According to PBE0, tetragonal RbKMgF4 (space group I4mm, No. 107) has a volume of 15.8 Å³/atom. According to r²SCAN+rVV10, NaLuTe2 (space group I41/amd) has a magnetic moment of 0.00 μB/atom.